DFT results

Task: estimate the vdW-DF3-opt1 result for Cu3Au-type Pd$_{3}$Sn (+3% (110) biaxial strain).
Answer: strain energy per atom 22.63 meV atom⁻¹ and mean in-plane stress σ$_{∥}$ (positive = tensile) 7.657 GPa

Task: estimate the DFT-r2SCAN result for rhombohedral ordered Ge$_{0.75}$Si$_{0.25}$ [R3m, no. 160] (-1% (0001) biaxial strain).
Answer: strain energy per atom 2.963 meV atom⁻¹ and mean in-plane stress σ$_{∥}$ (positive = tensile) -2.028 GPa